Rh [Fm-3m], decohesion at a (111) layer of osmium atoms substituting for rhodium, Os areal density 4.0 nm⁻², i.e. 1 per 4 in-plane primitive cells, uncharged cell, interlayer spacing 2.19 Å at the cut; PBEsol on rescaled r2SCAN geometries (remark: the same calculation in r2SCAN missed its lab check; may be of another magnetic state); change in the relaxed work of separation per Os atom (its segregation energy from the crystal to the new surface, negative if it embrittles): 0.37 eV; relative change in the relaxed work of separation (from the pure crystal's): 4.9 %